Calculated properties

Within LAK on r2SCAN geometries, a Ga atom (with a share of the trapped electrons; neighbours O at 1.86, 1.87 and 1.91 Å; nearest metal Ga at 2.40 Å; 2.39 Å from the defect) at interstitial H (charge -1; as a hydroxyl; nearest metals Ga at 2.3 Å, Ga at 2.4 Å, Ga at 2.4 Å, Zn at 2.7 Å and Ga at 3.1 Å) in amorphous GaZnO_x (Ga/Zn = 5/1) (remark: such values missed their lab check; a learned potential made the glass; metals trap two of the electrons; includes a lasting rearrangement of the glass) is found to have a ⁷¹Ga quadrupolar coupling constant C_Q of -25.1 MHz and a quadrupole asymmetry parameter η of 0.43.